Crystal  Symmetry  Method  Total magnetic moment per atom [Bohr magnetons per atom]
HfVSe4  Cmmm  r2SCAN meta-GGA  0.19